Computed values

VWSi₄ in C2/m, #12 / DFT-LDA / electronic density of states near the Fermi level (within about 0.2 eV) 0.320 states/eV per atom
GeP, sheet, biaxially strained in plane by -1% / GGA-PBEsol / E_vac − E_CBM 3.98 eV
Ba₂SnTaO₆ in P4/mmm, #123 / PW91 / electronic density of states near the Fermi level (within about 0.2 eV) 0.097 states/eV per atom
W₂ReO₉ in Cmmm, #65 / GGA-PBEsol / mean atomic volume 14.9 A^3/atom
GeSSe in P3m1, #156 / DFT-LDA / E_form -0.25 eV atom⁻¹
WC-type NbN / SCAN / electronic density of states near the Fermi level (within about 0.2 eV) 0.090 states/eV per atom
Mo₃Ru₃Al₅ in Cm, #8, under biaxial strain of +1.2% in the (001) plane / DFT-LDA / mean atomic volume 14.4 A^3/atom
Bi₂Se₂Te, sheet, biaxially strained in plane by +0.75% / HSE06@PBE / E_vac − E_CBM 4.77 eV
ordered W₀.₅Mo₀.₅Co₃ in P-6m2, #187 / PET-OMat-S (machine-learned potential) / bulk modulus B_0 242 GPa
Ge₃Si₂C₇ in Cm, #8, under biaxial strain of +1.2% in the (100) plane / GGA-PBE / distance from Ge to its farthest first-shell neighbor 2.647 Å / (100) out-of-plane strain 0.384 %
hexagonal close-packed Mg, under biaxial strain of +3% in the (10-10) plane / GGA-PBE / frequency of the lowest Γ-point optical mode (negative values denote imaginary frequencies) 116.5 cm⁻¹
Cr₃Fe₃Sn₂ in P-6m2, #187 / GGA-PBEsol / electronic density of states near the Fermi level (within about 0.2 eV) 0.768 states/eV per atom / spin polarisation near the Fermi level 14.61 % / largest on-site spin moment 2.072 Bohr magnetons